DFT results

| compound | system | theory | remark | lowest principal value of the elastic dipole difference, saddle point minus orientation-averaged ground state (positive = expansive) [eV] | intermediate principal value of the saddle-point elastic dipole tensor relative to the orientation-averaged ground state (positive = expansive) [eV] | largest principal value of the saddle-point elastic dipole tensor relative to the orientationally averaged ground-state dipole tensor (positive for lattice expansion) [eV] |
|---|---|---|---|---|---|---|
| cubic Sc2O3 | germanium–vacancy pair moving on the scandium sublattice, path: the lowest for long-range travel, charge -2 | r²SCAN | a rival form or path lies close; not checked against measurements | -11.7 | -3.4 | 6.9 |